Simulation summary

| crystal | system | functional | remark | result |
|---|---|---|---|---|
| clean RuAl(110) | C atom (bonded to 3 H and N; one of 2 alike) of intact adsorbed SiH3(NMe2), coverage 1.00 per nm² | r2SCAN on r2SCAN+rVV10 geometries | at best metastable, as a reacted form is lower | Bader charge on C in the ground state 0.27 e; final-state Bader charge of C, including the core-hole charge -0.81 e; ΔN<sub>Bader</sub> of the adsorbate (core-hole state minus ground state, overestimates charge transfer) 0.38 |
| gaseous diisopropylzinc (Zn(iPr)2) | C atom (bonded to H, 2 C and Zn; one of 2 alike), isolated molecule | r2SCAN on r2SCAN+rVV10 geometries | - | Bader charge on C in the ground state -0.27 e; final-state Bader charge of C, including the core-hole charge -1.11 e |
| α-cristobalite SiO<sub>2</sub>(101) with a surface Si–CH<sub>3</sub> density of 4.9 nm⁻² | surface C atom (bonded to 3 H, and to Xe of the adsorbate; 2.0 Å above the adsorbate-free surface's top heavy atom) beside reacted XeF2 (split into CH3FXe (with CH3 from the slab, with no bond to the surface) and F (on Si)), coverage 0.61 per nm² | r2SCAN on r2SCAN+rVV10 geometries | other products may be lower | Bader charge on C in the ground state -0.20 e; final-state Bader charge of C, including the core-hole charge -1.08 e |
| clean a-InGaZnO<sub>4</sub> slab | C atom (bonded to 3 H and N; one of 6 alike) of intact adsorbed HfCp(NMe2)3, coverage 0.86 per nm² | r2SCAN on r2SCAN+rVV10 geometries | one small patch, and a learned potential made the glass | Bader charge on C in the ground state 0.33 e; final-state Bader charge of C, including the core-hole charge -0.80 e; ΔN<sub>Bader</sub> of the adsorbate (core-hole state minus ground state, overestimates charge transfer) 0.15; difference between the highest and lowest initial-state C 1s shifts of like atoms 0.79 eV |